DFT results

r2SCAN+D3(BJ)-ATM predicts that Sn2HfGeN4 (space group Cm) has a lowest q = 0 optical phonon frequency ν_opt (minus sign if imaginary) of 86.66 cm⁻¹, a mean electronic dielectric constant ε∞ of 8.704 and an isotropically averaged refractive index n(λ → ∞) of 2.950.
DFT (r2SCAN) gives Pt2CuGa (space group Fmmm) a length of lattice vector a of 5.660 angstrom, a unit-cell edge length b of 5.662 angstrom, a cell parameter along the c axis of 6.953 angstrom, a density ρ of 15.60 g/cc, an average distance from each atom to its closest neighbor of 2.651 angstrom and a mean Cu–neighbor distance (12 nearest neighbors) of 2.711 angstrom.
DFT (r2SCAN) gives InGaSe2 (space group R3m) a V/N of 23.6 A^3/atom.
r2SCAN+rVV10 gives MgHgSeTe (space group P3m1) (remark: doubtful: the gap is so narrow that the bands may be crossed or inverted) a calculated VBM–CBM gap of 0.13 eV.
DFT (r2SCAN) predicts that PdInSb (space group Fmmm) has a near-Fermi-level density of states (DOS, window half-width ≈ 0.2 eV) of 0.347 states/eV per atom, an isotropically averaged Drude plasma energy of 5.781 eV and an orientationally averaged ρλ figure of merit of 13.17 10⁻¹⁶ Ω m².
PET-OMAD-S (machine-learned potential) gives TaNbMo6 (space group Amm2) a Hill shear modulus of 81.94 GPa, a Young's modulus E in the Hill approximation of 220.4 GPa, a ν (Hill average) of 0.345, a speed of sound (longitudinal, polycrystalline) of 5.568 km/s, a S-wave velocity of the polycrystalline material of 2.710 km/s and a Debye temperature derived from elastic moduli of 361.2 K.
hybrid DFT (HSE06) predicts that Na2HfCl4Br2 (space group I4/m) (remark: doubtful: it includes the strain energy of another functional's geometry) has a ΔHf of -1.86 eV/atom.
r2SCANh predicts that ZnGeO3 (space group Amm2) (uniaxial strain ∥ [010]: +2.4%) has a calculated VBM–CBM gap of 3.00 eV.